{"compound": "pristine Al(111)", "system": "surface Al atom (bonded to 10 Al, and to Mo of the adsorbate; 2.2 Å below the adsorbate-free surface's top heavy atom) beside the adsorbed product of the step MoO2Cl* → MoO2* + Cl* (earlier: MoO2Cl2 dissociates at its bond to Cl), adsorbate coverage of 0.91 per nm²", "method": "r2SCAN+rVV10", "remark": "the product may have lower forms", "shortest Al-Al bond distance [Å]": 2.73, "largest bonded Al–Al distance [Å]": 2.89, "d(Al–Mo_ads) [Å]": 2.75}